DFT results

With r2SCAN on HSE06 geometries, we obtain for a complex of silicon incorporated on the hafnium sublattice and tungsten incorporated on the hafnium sublattice (SiHf–WHf) in monoclinic hafnium oxide (charge -2, spin 1, about C1 symmetry, nucleus: Hf with 7 O at 2.07 to 2.22 Å, 3.16 Å from the atom with the most spin) (remark: may be spin-contaminated) a site spin magnetisation (Voronoi-cell integration) of 0.003 electrons.
With hybrid DFT (HSE06), we obtain for platinum incorporated on the silicon sublattice (PtSi) in 4H-silicon carbide (4H polytype, charge +1, spin 1/2, on the hexagonal site of Si, about Cs symmetry, nucleus: Si with 4 C at 1.87 to 1.90 Å, 3.14 Å from the atom with the most spin) a site spin magnetisation (Voronoi-cell integration) of 0.016 electrons, a PAW-sphere s spin population of the atom of 0.002 electrons, a p contribution to the site's PAW-sphere spin magnetisation of 0.003 electrons and a Nd↑ − Nd↓ in the atom's PAW sphere of 0.003 electrons.